Calculated properties

formula  symmetry  case  method  result
lithium cadmium borate  No. 2  -  rev-vdW-DF2  ΔH_f -2.1 eV atom⁻¹
CrVO3  R3c  -  r2SCAN+U  crystallographic density D_x 5.05 g/cm3; E_hull (compound itself excluded from the hull) 8 meV per atom
In2Pd4La  No. 139  -  r²SCAN  elastic shear modulus 33 GPa; E-modulus 89 GPa
ordered Cd0.2Zn0.8Se  No. 82  bands: hse06, direction: fastest, kelvin: 300, field: 100, length: 50  ensemble Monte Carlo (on r2SCAN's valleys corrected by HSE06)  average electron velocity over the first 50 nm at 100 kV/cm 3.49 10⁷ cm/s; MC-simulated electron mobility μ_n along the applied field 900 cm2/V·s